Computed values

Formula, Space group, System, Method, Remark, Result
"a single Ru adatom at a B step (with a triangular microfacet), with In in every third site of its edge, of Ru(0001)", -, -, transition-state theory on r2SCAN+rVV10 with PBEsol's prefactor, "this method missed its lab check on barriers; the adatom is metastable, as it's lower once it enters or rearranges the surface; the program warned about an electronic state; functionals disagree on its spin; the slab's magnetism may be an artefact; the added element's arrangement is assumed", terrace diffusion hop rate per path at 25 °C 60 s⁻¹; terrace diffusion hop rate per path at 100 °C 8700 s⁻¹; terrace diffusion hop rate per path at 250 °C 2.5e+06 s⁻¹; terrace diffusion hop rate per path at 400 °C 5.9e+07 s⁻¹
a Si dangling bond (backed by three Si) with added F near the interface of SiO2 on Si(001), -, 0.8 Å into the Si from interface 2, DFT (r2SCAN), one site in one model; shallow levels aren't counted; a lower structure may be missing, q for all EF within the Si band gap 0.00 e
MoP, P-6m2, "freestanding (10-10) thin film (t = 0.84 nm), 6 atomic layers, unlike faces with the top one P-terminated, with 9.7 Cl atoms/nm² adsorbed in an ordered layer on the top face, 300 K, current along [1-210]", PBEsol on rescaled r2SCAN geometries, not checked against measurements; the adsorbed atoms are so close that they probably repel and overlap, ballistic conductance normalised to width 7.53 G₀/nm; ballistic conductance normalised to cross-sectional area 0.699 ×10¹⁵ S/m²; ballistic G/A as a fraction of the bulk value 1.11; electrical conductivity normalized to the bulk value for the same constant relaxation time 0.686; ballistic conductance ratio G/G_clean (same crystallographic direction) 0.948
HBr on rutile SnO2(110) with a fluorinated surface of 4.7 terminal and 4.7 bridging F per nm², -, "coverage 0.78 per nm², intact", ωB97M-V//r2SCAN+rVV10, not checked against measurements; depends on the slab's thickness, ΔE_ads (negative means binding) -0.30 eV
dried a-SiO2 slab with a free OH coverage of 1.4 nm⁻² and strained Si exposed at the surface, -, "surface Si atom (bonded to 3 O, and to O of the adsorbate; 1.3 Å below the adsorbate-free surface's top heavy atom) beside reacted SiPh(OMe)3 (split into C8H11O2Si (on O) and CH3O (on Si)), coverage 0.69 per nm²", r2SCAN on r2SCAN+rVV10 geometries, "one small patch, and a learned potential made the glass; the surface is metastable, as it has a lower form; other products may be lower", "Bader atomic charge q(Si) in the electronic ground state 3.23 e; Bader charge on core-ionised Si, counting the hole's positive charge 3.48 e"
rearranged configuration of a-InGaZnO4 with surface OH after HF adsorption at 1.7 molecules/nm², -, "removal of one surface atom as ZnF2(g), 1.16 nm² cell", rev-vdW-DF2//r2SCAN+rVV10, "not checked against measurements; a rebuilt layer, which a real surface needn't reach; an upper bound; one patch of a glass that a learned potential made", "E_removal (easiest site found, any ligands from the surface) 3.63 eV"
[RhCl(PF3)2]2 + (CH3)2NNH2 thermal ALD of Rh on an Rh(111) substrate, -, "doses: 10 Pa for 2 s then 100 Pa for 10 s, with 5 s purges", a mean-field microkinetic model on RPBE//rev-vdW-DF2 (worse than guessing on published processes), "this model missed its lab check; no growth of Rh; that may be false, as this functional puts deposition too far uphill; not yet steady", net Rh atom uptake per ALD cycle at 200 °C 0.010 atoms/nm²
Si0.5Ge0.5(100)-(2×1) with the dangling bond of every dimer atom saturated by one H, -, "surface Si atom (bonded to H, Si and Ge, and to C of the adsorbate; level with the adsorbate-free surface's top heavy atom) beside reacted AlEt3 (split into C4H10Al (on Ge) and C2H5 (on Si)), coverage 0.82 per nm²", r2SCAN on r2SCAN+rVV10 geometries, one random arrangement of the alloy; other products may be lower, "Bader atomic charge q(Si) in the electronic ground state 1.37 e; Bader charge on core-ionised Si, counting the hole's positive charge 0.25 e"
gas-phase dissociative ionization e⁻ + SnMe3(Me-amd) → SnMe2(Me-amd)⁺ + CH3 + 2 e⁻, -, "Me-amd: N,N'-dimethylacetamidinato", r2SCAN-D4//ωB97X-D3(BJ), not checked against measurements, thermochemical threshold Eth(0 K) 7.47 eV
clean (110) surface of molybdenum, -, "reaction MoCl5 → MoCl4* + Cl* at a full inhibitor layer of methanesulfonic acid (bound by MeSO3H → CH3SO3* + ½ H2; 5.9 per nm²), less one molecule per cell,, 1.54 nm² cell", optB88-vdW//r2SCAN+rVV10, not checked against measurements; a higher saddle may lie on the way; an unconfirmed saddle; the reference layer relaxed to a lower form, ETS relative to the separated reactants -0.45 eV
H-covered (0001) surface of 4H-SiC, -, "reaction CH4(g) + H* → CH3* + H2(g) (exchange with a surface group; the two bonds swap partners) at a surface Si atom, 0.98 nm² cell", r2SCAN+rVV10, not checked against measurements, activation energy from the adsorbed state 3.34 eV; ETS relative to separated reactants 3.26 eV; reverse barrier height with respect to the products in their adsorbed state 3.11 eV; overall kinetic barrier for reaction and desorption (largest cumulative climb between any state and a later one) 3.34 eV
Ar + Xe system (two neutral atoms in free space), -, "lowest electronic state found, head-on collision, by centre-of-mass energy", scalar-relativistic LDA, the same calculation in r2SCAN missed its lab check on noble gases' repulsion below 80 eV, minimum interatomic separation R_min in a collision at 1000 eV 0.599 Å; minimum interatomic separation R_min in a collision at 3000 eV 0.4057 Å
a regular In-O bond near the interface of amorphous SiO2 on amorphous InGaZnO4 (model 2), -, "0.4 Å into the amorphous SiO2 from interface 1, total charge 0, reaction: In-O + H2O → In-OH + H-O", DFT (r2SCAN), one path at one site in one model; the bonds that change differ from those named; an end point may not be fully relaxed; the start differs between HSE06 and r2SCAN; not checked against measurements, ETS − EIS 1.46 eV
NH* → H* + N* on the Si-terminated IrSi(011) surface (b < a < c setting), -, -, harmonic transition-state theory on optB88-vdW//rev-vdW-DF2, the same calculation in rev-vdW-DF2 missed its lab check on barriers, "200 °C forward rate constant, log10(k/s⁻¹) -1.8; 300 °C forward rate constant, log10(k/s⁻¹) 0.8; 400 °C forward rate constant, log10(k/s⁻¹) 2.7; log10 of the backward rate constant in site⁻¹ s⁻¹ at 300 °C and unit coverages 5.7"
"tetragonal (P42/nmc) HfO2 with Zr on 25% of the cation sites, with the dopants filling adjacent cation planes in turn, normal to the polar phase's c axis", -, "stress-free, Hf24Zr8O64 cell", DFT-PBEsol, the same calculation in r2SCAN+rVV10 missed its lab check, energy relative to the polar orthorhombic Pca2_1 phase 63.1 meV per formula unit
4H-SiC (P63mc) with N on 2.78% of the C sites (1.3×10²¹ cm⁻³), -, "periodic array of neutral dopants, site beside 4 Si (hexagonal), at the undoped r2SCAN lattice, site symmetry 3m, no spin-orbit coupling", LAK on r2SCAN geometries, "the same calculation in HSE06 missed its lab check; another form is close in energy, and other methods may prefer it", "calculated Eg(doped) − Eg(undoped), taken between host-like band edges -0.003 eV"
gaseous HO2, -, name: hydroperoxyl radical, binary-encounter-Bethe (BEB) theory on Hartree-Fock orbitals with an ωB97M-V threshold, not checked against measurements, total electron-impact ionization cross section Q_ion(12 eV) 0.0125 Å²; total electron-impact ionization cross section Q_ion(15 eV) 0.126 Å²; total electron-impact ionization cross section Q_ion(20 eV) 0.531 Å²; total electron-impact ionization cross section Q_ion(30 eV) 1.47 Å²; total electron-impact ionization cross section Q_ion(50 eV) 2.53 Å²; total electron-impact ionization cross section Q_ion(70 eV) 2.96 Å²
interstitial O in amorphous In-Ga oxide (In:Ga = 2:1), -, "at a site where it rests at charge 0 as a peroxide ion, with O bonded to In at 2.15 Å, In at 2.15 Å, and O bonded to Ga at 1.93 Å, In at 2.30 Å, Fermi level at the conduction band minimum, against ½O2", DFT (r2SCAN), "a learned potential made the glass; not checked against measurements, and a related check on crystals missed; one site in one model", ΔEf (charge 0) 0.97 eV; ΔEf (charge -2) 0.21 eV
"wz-AlN:B,Y with 16.7% B and 16.7% Y as percentages of all cation sites", -, "stress-free, one quasi-random Al32B8Y8N48 cell", DFT-PBEsol, -, c-axis longitudinal speed of sound under open-circuit conditions 9.00 km s⁻¹
bilayer of WSSe (S-W-Se from the bottom) on MoSSe (S-Mo-Se from the bottom) in AbA BaB stacking, -, "sites lettered from the bottom, anions in capitals, strained to a common lattice", r2SCAN+rVV10, not checked against measurements, VB edge position at Γ relative to E_vac on the upper side -4.665 eV; fraction of the VBM probability density in layer 1 from the bottom 78 %; fraction of the VBM probability density in layer 2 from the bottom 22 %; conduction band edge at K with respect to the vacuum level above the slab -3.463 eV; contribution of layer 1 from the bottom to the conduction band minimum 0.00 %; contribution of layer 2 from the bottom to the conduction band minimum 100 %
amorphous gallium zinc oxide with an atomic Ga:Zn ratio of 1:2, -, "Zn atom (bonded to 4 O; 3.76 Å from the defect) at an O vacancy (charge 0; the missing O was bonded to 4 Zn; nearest metals Zn at 1.5 Å, Zn at 1.5 Å, Zn at 1.8 Å, Ga at 2.9 Å and Zn at 3.0 Å)", HSE06 on r2SCAN geometries, such values missed their lab check; a learned potential made the glass, nuclear quadrupole coupling constant C_Q of ⁶⁷Zn -9.3 MHz
WCl5* → WCl4* + Cl* on Si-terminated tetragonal WSi2(112) with 14.5 preadsorbed Si atoms/nm², -, 1.24 nm² cell, RPBE//rev-vdW-DF2, the surface itself rearranges; an adsorbed state may be short-lived; the search may have missed a lower arrangement of the layer, reverse activation energy relative to the separately adsorbed products 1.18 eV
gaseous cyclo[C(CH3)CH2CH2CH2CH2CH], -, 10 Pa in 100 Pa of N2, unimolecular rate theory on PBE0-D3(BJ), the same calculation in ωB97M-V missed its lab check on main-group rates; faster routes may be missing, log10(k_tot/s⁻¹) for one-step unimolecular decomposition at 100 °C -22.0; log10(k_tot/s⁻¹) for one-step unimolecular decomposition at 200 °C -14.6; log10(k_tot/s⁻¹) for one-step unimolecular decomposition at 300 °C -9.8; log10(k_tot/s⁻¹) for one-step unimolecular decomposition at 400 °C -6.3; temperature at which the total single-step unimolecular decomposition rate constant reaches 0.01 s⁻¹ 580 °C
dissociation of adsorbed Co(PF3)4 into adsorbed Co(PF3)3 and PF3 on the Si-terminated CoSi2(111) surface, -, -, harmonic transition-state theory on rev-vdW-DF2, this method missed its lab check on barriers; the surface itself rearranges; the saddle is mainly another motion than the bond's breaking, "200 °C forward rate constant, log10(k/s⁻¹) 7.3; 300 °C forward rate constant, log10(k/s⁻¹) 8.2; 400 °C forward rate constant, log10(k/s⁻¹) 8.8"
first transition state in the aqueous oxidation of the Si-Si bond of SiH(OH)2-SiH3 (a cluster model of silicon) by HO2⁻, -, "3 further explicit waters, etchant at 1 mol/L, multistep oxidation; at this point: Si-O forms", ωB97M-V/SMD//B3LYP-D4, -, Si-Si Wiberg bond order (bond to the leaving group) 0.89; IAO charge on the central Si atom 1.23 e; IAO partial charge of the leaving silicon atom 0.28 e; Wiberg index for the partially formed Si-O bond 0.23
gaseous Hnacnac, -, "name: N,N'-dimethyl-2,4-pentanediimine (enamine)", binary-encounter-Bethe (BEB) theory on Hartree-Fock orbitals with an ωB97M-V threshold, not checked against measurements, energy of the electron-impact ionisation cross-section maximum 76 eV
"AlH(CH3)2 + SiHCl3 → Al(SiCl3)(CH3)2 + H2 (silylation, gas phase)", -, -, CCSD(T)//ωB97X-D3(BJ), not checked against measurements, activation enthalpy at 298 K relative to the separated reactants on the singlet surface 103.9 kJ/mol
reaction Cu(dmap)2* → Cu(CH3N(CH3)CH2C(CH3)O)(dmap)* + H* on Al-terminated θ-CuAl2(001) precovered with 15.9 Al per nm², -, "1.83 nm² cell, dmap: 1-dimethylamino-2-propoxide", harmonic transition-state theory on r2SCAN+rVV10//rev-vdW-DF2, "the same calculation in rev-vdW-DF2 missed its lab check on clean surfaces' barriers; an adsorbed state may be short-lived; may be too fast, as any rise to the separated fragments isn't counted", "200 °C forward rate constant, log10(k/s⁻¹) -2.7; 300 °C forward rate constant, log10(k/s⁻¹) 0.0; 400 °C forward rate constant, log10(k/s⁻¹) 2.0"
amorphous Al2O3 with 7.2 OH per nm², -, "reaction C6H4N3* + H* → benzotriazole at a full inhibitor layer of benzotriazole (bound by benzotriazole + OH* → C6H4N3* + H2O; 3.6 per nm²), 1.11 nm² cell", transition-state theory on rev-vdW-DF2//r2SCAN+rVV10, r2SCAN+rVV10 missed its lab check on layers' densities and losses; one patch of a glass that a learned potential made; other bonds change too; the slab has a lower form, log10 of the reverse rate constant in s⁻¹ at 250 °C 11.8; Arrhenius-form activation energy for release of the gaseous product from the surface at 250 °C 1.35 eV; log10 of the desorption rate constant of the gaseous product in s⁻¹ at 250 °C 4.7
"tetragonal (P42/nmc) Hf0.5Zr0.5O2 with Al on 6.25% of the cation sites, Si on 3.12% of the cation sites and compensating vacancies on 1.56% of the O sites", -, "stress-free, one quasi-random Zr15Hf14Al2SiO63 cell", r2SCAN+rVV10, "not checked against measurements; the tetragonal cell is distorted, and is tetragonal only on average", shortest axis of the pseudocubic unit cell 5.040 Å; intermediate pseudocubic lattice parameter 5.061 Å; largest pseudocubic lattice parameter 5.197 Å
short-circuited thin-film capacitor of (001)-oriented P4mm PbTiO3 contacted by the RuO2 planes of two SrRuO3(001) electrodes, -, "17 cation planes thick, ending in PbO, cubic perovskite SrRuO3 strained to fit the film, abrupt single-domain model, with Sr in place of all the outermost cations at its top interface, polarized toward the top interface", r2SCAN+rVV10, not checked against measurements, through-thickness strain in the middle of the film relative to bulk strained to the same in-plane lattice -3.7 %; mean bulk cation–anion polar displacement along the out-of-plane direction 0.41 Å
Si + Ar system (two neutral atoms in free space), -, "lowest electronic state found, relative to the separate atoms", scalar-relativistic r2SCAN, not checked against measurements, pair interaction energy at an interatomic distance of 1 Å 79.68 eV; pair interaction energy at an interatomic distance of 1.1 Å 53.17 eV; pair interaction energy at an interatomic distance of 1.2 Å 34.99 eV; pair interaction energy at an interatomic distance of 1.3 Å 22.94 eV; pair interaction energy at an interatomic distance of 1.4 Å 15.07 eV; pair interaction energy at an interatomic distance of 1.5 Å 9.942 eV